Calculated properties

Task: estimate the PET-MAD-S 1.6 (machine-learned potential) result for LaTi2AlC [P4/mmm] (remark: doubtful: the cell and its end members may not have kept one structure).
Answer: enthalpy of mixing ΔH_mix from the Pm-3m end members Ti3AlC and La3AlC 355.8 meV per atom